compound, space group, theory, result
Rb3Ba2NpO6, "C2/m, no. 12", r2SCAN, hole effective mass mh* at 9° to the [10−1] axis 17 mₑ; hole effective mass mh* at 11° to the [101] axis 22 mₑ
RbSbClF3, P-1, r2SCAN, hole mass mh at 12° off the b-axis 3.3 mₑ; hole effective mass at 23° from the normal to the bc plane 7.7 mₑ; effective mass of holes at 4° to the ab-plane normal 17 mₑ
ordered Ba0.25Sr0.75SnO3, "Pm, no. 6", r2SCAN, [101] hole mass 1.8 mₑ; effective mass of holes in the b direction 2.1 mₑ; [10−1] hole mass 2.8 mₑ
CaNi2(P2O7)2, "P1, no. 1", r²SCAN+U, hole effective mass mh* at 15° to the [11−1] axis 6.6 mₑ; hole effective mass mh* at 18° to the [1−1−1] axis 14 mₑ; hole effective mass mh* at 4° to the [1−11] axis 29 mₑ
C20H20N2O8Zn, "P-1, no. 2", r²SCAN+rVV10, hole mass 26° off the (010) normal 21 mₑ; hole effective mass mh* at 12° to the [01−1] axis 44 mₑ
ScGaO3, P63/mmc, r2SCAN, in-plane (ab) hole effective mass 1.4 mₑ; hole mass parallel to the c-axis 1.1 mₑ
La2ZnNiO6, R-3, r²SCAN+U, in-plane (ab) hole effective mass 1.4 mₑ; hole mass parallel to the c-axis 1.1 mₑ
potassium manganese(II) phosphate, "P-1, no. 2", r²SCAN+U, hole effective mass at 2° from the normal to the bc plane 7.6 mₑ
Sb3AsTe6, "P21/m, no. 11", r²SCAN+rVV10, effective mass of holes in the b direction 0.65 mₑ; hole effective mass mh* at 5° to the [101] axis 0.75 mₑ; hole effective mass mh* at 5° to the [10−1] axis 1.4 mₑ
CsIn3, "I-4m2, no. 119", r2SCAN, in-plane (ab) hole effective mass 0.15 mₑ; hole mass parallel to the c-axis 0.93 mₑ
Cs2AgHgF6, "I4/mmm, no. 139", r2SCAN, in-plane (ab) hole effective mass 1.7 mₑ; hole mass parallel to the c-axis 3.0 mₑ
Ba2V3HP6O22, P-1, r²SCAN+U, mh* along a 6.0 mₑ